Computed values

[vdW-DF2] La5Ag3 (P4/mmm), (110) surface, 5.3 Å film: work function = 2.34 eV
[HSE06] Cu2InSn (Pmmn), (100) surface, 8.2 Å film: work function = 4.42 eV
[HSE06] LaPtBN (P4/nmm), (100) face, 9.5 Å thin film: work function = 3.03 eV
[r²SCAN] HfPt2Cu (I4/mmm), (100) surface, 7.9 Å film: work function = 4.67 eV
[LDA] D019 WIr3, (10-10) face, 14.3 Å thin film: work function = 5.09 eV
[r2SCAN+SOC] Sc2SbTe (P4/mmm), (110) face, 11.6 Å thin film: work function = 3.57 eV
[TM] nickel(II) selenide (NiSe), thin film exposing the (0001) face, thickness ≈ 8 Å: work function = 4.66 eV
[HISS+SOC] LaYIrGa, thin film exposing the (010) face, approximately 10 Å thick, indexed in the unit cell of the ordered structure: work function = 2.90 eV
[BLYP] Sc3Zn4Al2 (C2/m), (001) surface, 21.8 Å film: work function = 2.91 eV
[HSE06+D3(BJ)] Hf3Se2 (I4/mmm), two-dimensional crystal, 1 layer thick (remark: doubtful): work function = 3.84 eV
[r²SCAN] SrAu3Sn3 (Pmmn), (010) face, 11.2 Å thin film: work function = 4.00 eV
[r²SCAN] CaBi, thin film exposing the (10-10) face, ≈13 Å thick, Ca → Ba substitution at the outermost Ca sites (remark: doubtful): work function = 1.35 eV
[PBEsol] PdNiTe (Pnma), (010) face, 9.4 Å thin film: work function = 4.69 eV
[PBEsol] ScNbSi (P4/nmm), (100) surface, 9.6 Å film: work function = 3.77 eV
[r²SCAN] WPd3Cu2 (P4/mmm), (110) face, 3.9 Å thin film: work function = 4.81 eV
[LDA] IrB (Pnma), (010) surface, 7.7 Å film: work function = 5.31 eV
[r2SCAN+SOC] WP4 (C2/c), (001) surface, 10.9 Å film: work function = 5.06 eV
[vdW-DF3-opt2] titanium(IV) selenide (TiSe2) (Fd-3m), (001) face, 7.5 Å thin film: work function = 5.57 eV
[r²SCAN] FeAuSb4 (P2/m), (110) face, 9.4 Å thin film: work function = 4.61 eV
[PBEsol] TiVO4 (P21/m), (010) face, 7.3 Å thin film: work function = 4.80 eV
[AM05] CaLa4N4 (I4/m), (001) surface, 5.3 Å film: work function = 0.99 eV
[r²SCAN] Ta2Ni5 (Ibam), (010) face, 10.9 Å thin film: work function = 4.69 eV
[r2SCAN+rVV10] Ni2GaS3 (Cc), (010) face, 10.8 Å thin film: work function = 5.56 eV
[HSE06] AuAl (Pnma), (100) face, 9.3 Å thin film: work function = 4.17 eV
[PBEsol] RbCo3O6 (C2/m), (010) surface, 12.6 Å film: work function = 5.45 eV
[HSE06] RuRh2NiAl4 (P4mm), (110) face, 8.4 Å thin film: work function = 4.85 eV
[WC] Pt2GaSi (P21/m), (001) surface, 12.5 Å film: work function = 3.95 eV
[AM05] Ta2WB2 (P4/mbm), (100) face, 9.1 Å thin film: work function = 3.77 eV
[HSE06] Co5Pt2 (C2/m), (100) face, 8.0 Å thin film: work function = 4.33 eV
[r2SCAN+SOC] Zr2TiN (Immm), (100) face, 6.6 Å thin film: work function = 2.88 eV
[r²SCAN] Zr2GaN (R3m), (11-20) face, 6.4 Å thin film: work function = 3.07 eV
[r2SCAN+rVV10] L10 VRh, (110) face, 21.0 Å thin film: work function = 4.71 eV